Simulation summary

HfVS4 (P-3m1); PBE+D3(BJ); lattice constant a: 3.433 Å; c lattice constant: 22.26 Å; theoretical density: 5.228 g/cm^3; average nearest-neighbor distance: 2.449 Å; smallest first-neighbour distance of sulfur: 2.395 Å; first-shell S bond distance (max.): 2.503 Å
Hf<sub>2</sub>TiN<sub>3</sub> (C2/m); GGA-PBE; lattice constant a: 13.75 Å; cell length b: 3.163 Å; c lattice constant: 6.292 Å; theoretical density: 11.13 g/cm^3; average nearest-neighbor distance: 2.195 Å; lattice parameter β (conventional cell): 103.0 °
Nb<sub>2</sub>WMo (Cmm2), uniaxial strain ε = +0.8% along [100]; GGA-PBE; lattice constant a: 3.253 Å; cell length b: 4.570 Å; c lattice constant: 9.131 Å; theoretical density: 11.39 g/cm^3; average nearest-neighbor distance: 2.754 Å; smallest first-neighbour distance of molybdenum: 2.711 Å
cubic boron monophosphide, -4.5% (111) biaxial strain; GGA-PBEsol; lattice constant a: 4.403 Å; theoretical density: 3.259 g/cm^3; average nearest-neighbor distance: 1.893 Å; smallest first-neighbour distance of boron: 1.893 Å; first-shell B bond distance (max.): 1.947 Å; perpendicular strain ε<sub>⊥</sub> along the (111) normal: 1.050 % [measured: unstrained BP (sphalerite, F-43m): density 2.97 g/cm³ (theoretical (X-ray) density); unstrained BP (zincblende, F-43m): a = 4.52 Å]
GdTc4Al8 (I4/mmm); PBE+U; lattice constant a: 9.023 Å; c lattice constant: 5.219 Å
Ag<sub>2</sub>AuAl (P3m1), pressure: 2.5 GPa; r²SCAN; lattice constant a: 2.917 Å; c lattice constant: 8.961 Å; theoretical density: 11.06 g/cm^3; average nearest-neighbor distance: 2.736 Å; average of the 3 shortest interatomic distances from the Au site: 2.663 Å
Ir5CoAl6 (Cmmm); GGA-PBE; lattice constant a: 4.241 Å; cell length b: 12.73 Å; c lattice constant: 5.971 Å; theoretical density: 12.18 g/cm^3; average nearest-neighbor distance: 2.563 Å
In<sub>4</sub>Ga<sub>2</sub>As<sub>3</sub>Sb<sub>3</sub> (Amm2), pressure: 1.5 GPa; GGA-PBEsol; lattice constant a: 16.18 Å; cell length b: 5.555 Å; c lattice constant: 6.206 Å; theoretical density: 7.076 g/cm^3; average nearest-neighbor distance: 2.730 Å; smallest first-neighbour distance of antimony: 2.702 Å
Sn<sub>3</sub>Si<sub>2</sub>GeO<sub>12</sub> (P2); GGA-PBE; lattice constant a: 5.889 Å; cell length b: 5.371 Å; c lattice constant: 8.572 Å; theoretical density: 4.181 g/cm^3; average nearest-neighbor distance: 1.752 Å; lattice parameter β (conventional cell): 97.44 °
Ta<sub>3</sub>VO<sub>10</sub> (Pm), pressure: 6 GPa; GGA-PBEsol; lattice constant a: 6.066 Å; cell length b: 3.692 Å; c lattice constant: 7.104 Å; theoretical density: 7.877 g/cm^3; average nearest-neighbor distance: 1.891 Å; smallest first-neighbour distance of oxygen: 1.829 Å
PtRu<sub>2</sub>GaAl<sub>2</sub> (Cmmm), pressure: 10 GPa; GGA-PBE; lattice constant a: 4.180 Å; cell length b: 12.51 Å; c lattice constant: 3.058 Å; theoretical density: 10.82 g/cm^3; average nearest-neighbor distance: 2.553 Å; smallest first-neighbour distance of gallium: 2.542 Å
Mo<sub>2</sub>CrAs (I222); GGA-PBE; lattice constant a: 4.967 Å; cell length b: 9.748 Å; c lattice constant: 9.770 Å